| crystal | case | method | remark | Bader charge q_Bader of that O [e] |
|---|---|---|---|---|
| O_i in a-In-Ga-Zn-O (In:Ga:Zn = 2:1:2) | charge -1, with O bonded to Ga at 2.06 Å, In at 2.24 Å, In at 2.30 Å | r2SCAN | a learned potential made the glass; a lower form of another sort isn't counted | -0.98 |